| Crystal | Space group | Method | Magnetic anisotropy constant K [MJ/m³] | Magnetic anisotropy energy (MAE) [meV per magnetic atom] |
|---|---|---|---|---|
| CsMnH3 | P63/mmc, #194 | r2SCAN + spin-orbit coupling | -0.11 | -0.062 |